Calculated properties

* LaYAgZn (space group P4mm): r2SCAN density of states within about 0.4 eV of the Fermi level 0.858 states/eV per atom
* VRh6Al (space group P4/mmm), neutral Al-on-V antisite, 32-atom cell: PBEsol density of states within about 0.4 eV of the Fermi level 0.863 states/eV per atom
* Ni3In (space group Pm-3m), Al-on-In substitution, 1 in 8: r2SCAN density of states within about 0.4 eV of the Fermi level 0.732 states/eV per atom, spin polarisation near the Fermi level -50.00 %, net spin moment of the cell 7.026 μB, largest spin moment on one atom 0.376 μB
* 3R-TaSe2 (space group R3m): vdW-DF2 density of states within about 0.4 eV of the Fermi level 0.726 states/eV per atom
* VO2(R), Se-on-O substitution, 12.5% Se: PBEsol density of states within about 0.4 eV of the Fermi level 0.583 states/eV per atom, spin polarisation near the Fermi level 34.04 %, net spin moment of the cell 2.328 μB, largest spin moment on one atom 1.002 μB
* NbWMoS6 (space group P3m1): r2SCAN+SOC density of states within about 0.4 eV of the Fermi level 0.251 states/eV per atom
* HfVZrCrN4 (space group Pmm2): HISS density of states within about 0.4 eV of the Fermi level 0.088 states/eV per atom, spin polarisation near the Fermi level -82.10 %, highest zone-centre vibration of the computed cell 642.4 cm⁻¹, largest spin moment on one atom 2.542 μB
* YPdSn (space group P-62m), Zr-on-Y substitution, 16.7% Zr: HSE06 density of states within about 0.4 eV of the Fermi level 0.273 states/eV per atom
* V2Se3 (space group P2_1/m): r2SCAN+SOC density of states within about 0.4 eV of the Fermi level 0.674 states/eV per atom
* PbOsO3 (space group I4_1/amd), neutral vacant Pb site, 40-atom cell: PBEsol density of states within about 0.4 eV of the Fermi level 0.556 states/eV per atom
* BaAg2Zn2 (space group I4/mmm), Ga-on-Zn substitution, 1 in 10: PBEsol density of states within about 0.4 eV of the Fermi level 0.509 states/eV per atom
* B8 AlAs: r2SCAN density of states within about 0.4 eV of the Fermi level 0.184 states/eV per atom
* Sc2Hf3NbN6 (space group C2/m): HSE06 density of states within about 0.4 eV of the Fermi level 0.203 states/eV per atom
* CaPt2O4 (space group P4_2/mmc), neutral antisite Pt on the Ca sublattice, 28-atom cell: PBEsol density of states within about 0.4 eV of the Fermi level 0.542 states/eV per atom
* TiVO4 (space group I4_1md): PBEsol+SOC density of states within about 0.4 eV of the Fermi level 0.330 states/eV per atom, largest spin moment on one atom 0.960 μB, largest orbital moment on one atom, in size 0.022 μB
* Mn2FePt3Ni6 (space group P4/mmm), Ge-on-Ni substitution (next to 4 Mn, 4 Ni and 4 Pt), 1 in 24: r2SCAN density of states within about 0.4 eV of the Fermi level 0.528 states/eV per atom, spin polarisation near the Fermi level -34.09 %, largest spin moment on one atom 3.769 μB
* ZrNi2Ge3 (space group I4/mmm), Bi-on-Ge substitution (5-fold site), 1 in 12: vdW-DF3-opt2 density of states within about 0.4 eV of the Fermi level 0.444 states/eV per atom
* Ta8CaPd7 (space group Cm), middle pair: HSE06 density of states within about 0.4 eV of the Fermi level 0.565 states/eV per atom
* Mo3NiB3 (space group Cmcm), C-on-B substitution (next to 2 B), 1 in 18: HSE03 density of states within about 0.4 eV of the Fermi level 0.301 states/eV per atom
* LaHfRh2 (space group P4/mmm): r2SCAN density of states within about 0.4 eV of the Fermi level 0.756 states/eV per atom
* TaW3S4Se4 (space group Pmm2), Sb substituting for Se (next to 3 W), 1 in 8: LAK density of states within about 0.4 eV of the Fermi level 0.414 states/eV per atom
* VNi2Ga (space group P63/mmc), neutral Ni vacancy, 32-atom cell: r2SCAN (remark: doubtful) density of states within about 0.4 eV of the Fermi level 0.686 states/eV per atom, spin polarisation near the Fermi level 7.40 %, net spin moment of the cell 0.973 μB, largest spin moment on one atom 1.726 μB
* MgLi3 (space group Pm-3m), Pb-on-Li substitution, 1 in 24: r2SCAN density of states within about 0.4 eV of the Fermi level 0.407 states/eV per atom
* Hf4S3Se3Te2 (space group Cm): LDA (remark: doubtful) density of states within about 0.4 eV of the Fermi level 0.188 states/eV per atom